DFT results

crystal  symmetry  theory  result
Y6MgSi2Se14  P3  r2SCAN  electron occupation of the 4d subshell per yttrium atom 1.7; electron occupation of the 3p subshell per silicon atom 2.3; electron occupation of the 4p subshell per selenium atom 4.7; Se 4p-band center vs. VBM (occupied states) -2.20 eV
Cs3AgSn2Cl9  P-3m1  r²SCAN+rVV10  optical dielectric constant (real part, 633 nm) 4.1; imaginary dielectric function ε2(633 nm) 2.1
SrNiC  P4/nmm  r²SCAN+rVV10  reflectivity at 450 nm 38 %; reflectivity at 550 nm 43 %; reflectivity at 633 nm 60 %; reflectivity at 650 nm 61 %
LiMn2F6  C2  r²SCAN+U  conduction-band density-of-states effective mass 6.2 m0; effective density of states at the conduction band edge at 300 K 3.9e+20 cm⁻³; energy difference from the first conduction band to the next with the same spin 3.33 eV; energy offset to the CBM of the other spin channel 2.19 eV; effective hole mass 6.8 m0; hole DOS mass mdh 8.6 m0